When Ir4RhAl5 [#123] is calculated with DFT (LDA), the density of states within about 0.2 eV of the Fermi level is 0.252 states/eV per atom.

We ran BEEF-vdW on Na substituting for Ca in CaGa4 [I4/mmm] (1 in 9) (remark: doubtful) and found that its density of states within about 0.4 eV of the Fermi level is 0.259 states/eV per atom.

When the (110) RuFeP4 surface [#10] (7.3 Å film) is calculated with HISS (remark: doubtful: it includes the strain energy of another functional's geometry), the surface energy is 2.0 J/m².

When Hg2Zn3SeTe4 [R3m] is calculated with HISS, the electron effective mass is 0.08 electron masses.